compound & space group & case & theory & result \\
\hline
indium aluminum phosphide In$_{2}$AlP$_{3}$ & I$\bar{4}$m2, No. 119 & substitutional magnesium on the indium site (MgIn) & the study of a defect (r2SCAN, against HSE06's band edges) & defect's formation energy in mid-gap, under the growth that favours it 0.29 eV; defect's formation energy in mid-gap on its cheapest site, under the growth that favours it 0.29 eV \\
magnesium mercury sulfide Mg$_{3}$HgS$_{4}$ & P$\bar{4}$3m, No. 215 & oxygen at an interstitial site ($\mathrm{O_{i}}$) & the study of a defect (r2SCAN, against HSE06's band edges) & defect's formation energy in mid-gap, under the growth that favours it 1.86 eV; interstitial's formation energy in mid-gap, from its element -0.73 eV \\
indium tin sulfide In$_{2}$SnS & I$\bar{4}$2d, No. 122 & helium at an interstitial site ($\mathrm{He_{i}}$) & the study of a defect (r2SCAN+rVV10, against HSE06's band edges) & defect's formation energy in mid-gap, under the growth that favours it 0.49 eV; interstitial's formation energy in mid-gap, from its element 0.49 eV \\
GaAlAsP & R3m, No. 160 & lithium at an interstitial site ($\mathrm{Li_{i}}$) & the study of a defect (r2SCAN, against HSE06's band edges) & defect's formation energy in mid-gap, under the growth that favours it 0.47 eV; interstitial's formation energy in mid-gap, from its element -0.40 eV \\